Calculations on Ti8N7 [P-1] with r2SCAN yield a formation energy per atom of -1.9 eV atom⁻¹.
Calculations on Tl3CaHgTa3O14 [R-3m] with r2SCAN+rVV10 yield a computed energy gap of 1.0 eV.